DD-PBE0 on HSE06 geometries run on diamond cubic elemental silicon, As on a lattice site adjacent to interstitial C, charge 0, spin 1/2, about Cs symmetry, nucleus: Si with 4 Si at 2.35 to 2.36 Å, 5.38 Å from the atom with the most spin, mean of 2 alike (remark: sensitive to the k-mesh) finished: net spin on the atom (in its Voronoi cell) = 0.011 electrons